First-principles data

- Pm$_2$P$_3$N$_7$ (space group #15): r2SCAN meta-GGA shortest P–N bond length 1.58 Å, shortest Pm–N bond length 2.41 Å
- VCo$_8$ (space group #139): r2SCAN meta-GGA shortest Co–Co distance 2.46 Å, shortest V–Co bond length 2.51 Å